When tetragonal CaRhGeSi2 (#107) is calculated with r²SCAN, the partial DOS of Ca 3d states at EF per eV and Ca atom is 0.24, the partial DOS of Rh 4d states at EF per eV and Rh atom is 0.37, the partial DOS of Ge 4s states at EF per eV and Ge atom is 0.033, the partial DOS of Ge 4p states at EF per eV and Ge atom is 0.31 and the partial DOS of Si 3p states at EF per eV and Si atom is 0.27.

We ran r²SCAN on tetragonal YMg4 (#87) and found that its partial DOS of Y 4d states at EF per eV and Y atom is 1.51.

When hexagonal Y10FeCd3 (#194) is calculated with r²SCAN, the partial DOS of Y 4d states at EF per eV and Y atom is 0.82, the partial DOS of Fe 3d states at EF per eV and Fe atom is 0.63 and the partial DOS of Cd 4d states at EF per eV and Cd atom is 0.010.

We ran r²SCAN on Y2Ru2Si2C (C2/m) and found that its partial DOS of Y 4d states at EF per eV and Y atom is 0.53, its partial DOS of Ru 4d states at EF per eV and Ru atom is 0.50, its partial DOS of Si 3p states at EF per eV and Si atom is 0.25 and its partial DOS of C 2p states at EF per eV and C atom is 0.14.

When orthorhombic SrCoN3 (#63) is calculated with r²SCAN, the partial DOS of Sr 4d states at EF per eV and Sr atom is 0.053, the partial DOS of Co 3d states at EF per eV and Co atom is 0.35 and the partial DOS of N 2p states at EF per eV and N atom is 0.13.

We ran r²SCAN on cubic HfTiRuIr (#216) and found that its partial DOS of Hf 5d states at EF per eV and Hf atom is 0.39, its partial DOS of Ti 3d states at EF per eV and Ti atom is 1.09, its partial DOS of Ru 4d states at EF per eV and Ru atom is 0.71 and its partial DOS of Ir 5d states at EF per eV and Ir atom is 0.59.

We ran r²SCAN on tetragonal Y2Rh3AuGe4 (#115) and found that its partial DOS of Y 4d states at EF per eV and Y atom is 0.63, its partial DOS of Rh 4d states at EF per eV and Rh atom is 0.63, its partial DOS of Au 5d states at EF per eV and Au atom is 0.25, its partial DOS of Ge 4s states at EF per eV and Ge atom is 0.024 and its partial DOS of Ge 4p states at EF per eV and Ge atom is 0.36.

We ran r²SCAN on YFe2Al (Pmma) and found that its partial DOS of Y 4d states at EF per eV and Y atom is 0.50, its partial DOS of Fe 3d states at EF per eV and Fe atom is 0.45 and its partial DOS of Al 3p states at EF per eV and Al atom is 0.28.

We ran r²SCAN+rVV10 on orthorhombic NbBi (#51) and found that its partial DOS of Nb 4d states at EF per eV and Nb atom is 0.63, its partial DOS of Bi 6s states at EF per eV and Bi atom is 0.021 and its partial DOS of Bi 6p states at EF per eV and Bi atom is 0.48.

We ran r²SCAN on rhombohedral SrPt12B6 (#166) and found that its partial DOS of Sr 4d states at EF per eV and Sr atom is 0.11, its partial DOS of Pt 5d states at EF per eV and Pt atom is 0.29 and its partial DOS of B 2p states at EF per eV and B atom is 0.19.

When Mg2CuAu4 (I4/mmm) is calculated with r²SCAN, the partial DOS of Cu 3d states at EF per eV and Cu atom is 0.087 and the partial DOS of Au 5d states at EF per eV and Au atom is 0.085.

We ran r²SCAN on tetragonal HfPdAs (#139) and found that its partial DOS of Hf 5d states at EF per eV and Hf atom is 0.58, its partial DOS of Pd 4d states at EF per eV and Pd atom is 0.28, its partial DOS of As 4s states at EF per eV and As atom is 0.020 and its partial DOS of As 4p states at EF per eV and As atom is 0.11.

We ran r²SCAN on hexagonal Ca6Sn2P (#189) and found that its partial DOS of Ca 3d states at EF per eV and Ca atom is 0.38, its partial DOS of Sn 5s states at EF per eV and Sn atom is 0.002, its partial DOS of Sn 5p states at EF per eV and Sn atom is 0.22 and its partial DOS of P 3p states at EF per eV and P atom is 0.041.

We ran r²SCAN on tetragonal NbNi5Zn2 (#139) and found that its partial DOS of Nb 4d states at EF per eV and Nb atom is 0.52, its partial DOS of Ni 3d states at EF per eV and Ni atom is 0.29 and its partial DOS of Zn 3d states at EF per eV and Zn atom is 0.008.

When rhombohedral SrLa2Zn2Ga2 (#166) is calculated with r²SCAN, the partial DOS of Sr 4d states at EF per eV and Sr atom is 0.26, the partial DOS of La 5d states at EF per eV and La atom is 0.31, the partial DOS of La 4f states at EF per eV and La atom is 0.057, the partial DOS of Zn 3d states at EF per eV and Zn atom is 0.004, the partial DOS of Ga 4s states at EF per eV and Ga atom is 0.007 and the partial DOS of Ga 4p states at EF per eV and Ga atom is 0.064.

When Zr3IrAu2Zn3 (P-62m) is calculated with r²SCAN, the partial DOS of Zr 4d states at EF per eV and Zr atom is 1.00, the partial DOS of Ir 5d states at EF per eV and Ir atom is 0.25, the partial DOS of Au 5d states at EF per eV and Au atom is 0.11 and the partial DOS of Zn 3d states at EF per eV and Zn atom is 0.010.